Computed values

Within HSE06, Si6CSn3Ge2 in C2 is found to have an E_f of 0.27 eV atom⁻¹.